First-principles data

According to rSCAN, trigonal C3PbSi2 (space group P3m1) has a theoretical largest energy gap near the Fermi level of 0.304 eV and a theoretical energy gap between occupied and unoccupied states of 0.304 eV.
At the DFT-HSE06 level, Ge-site Al (Al_Ge) in a sheet of germanium selenide (GeSe) (11.1% Al) shows a theoretical largest energy gap near the Fermi level of 1.921 eV and a largest on-site spin moment of 0.073 μ_B.
According to DD-RSH-CAM, Te-site As (As_Te) (site 2 of 2) in tetragonal CsKNa2Te2 (space group P4mm) (1 in 8) has a theoretical largest energy gap near the Fermi level of 1.595 eV, a theoretical energy gap between occupied and unoccupied states of 0.000 eV, a net spin magnetization integrated over the cell of 1 μ_B and a largest on-site spin moment of 0.390 μ_B.
According to DFT-HSE06, a neutral Np-on-Na antisite in Na4NpO5 (space group I4/m) (30-atom cell) (remark: doubtful: the run may have ended in a false, metastable or unconverged electronic or spin state) has a theoretical largest energy gap near the Fermi level of 2.063 eV, a theoretical energy gap between occupied and unoccupied states of 2.063 eV and a largest on-site spin moment of 3.002 μ_B.
At the HISS level, monoclinic Br2Se2Zr (space group C2/m) shows a theoretical largest energy gap near the Fermi level of 2.357 eV and a theoretical energy gap between occupied and unoccupied states of 2.357 eV.
According to DFT-HSE06, NaP4N7 (space group C2/c) has a theoretical largest energy gap near the Fermi level of 5.812 eV and a theoretical energy gap between occupied and unoccupied states of 5.812 eV.
According to DFT-r2SCAN, Si substituting for O in cubic Y2O3 (space group Ia-3) (1 in 24) has a theoretical largest energy gap near the Fermi level of 2.078 eV and a theoretical energy gap between occupied and unoccupied states of 1.741 eV. Experiment gives undoped Y2O3 (Ia-3) a band gap of 5.6 eV (approximate value).
At the DFT-HSE06 level, a neutral Sc vacancy (V_Sc) (site 2 of 2) in rhombohedral N7Sc4Y3 (space group R-3m) (42-atom cell) (remark: doubtful: the moment doesn't fit the electron count, so bands are partly filled on this k-mesh) shows a theoretical largest energy gap near the Fermi level of 0.809 eV, a theoretical energy gap between occupied and unoccupied states of 0.000 eV, a net spin magnetization integrated over the cell of 2.5 μ_B and a largest on-site spin moment of 0.348 μ_B.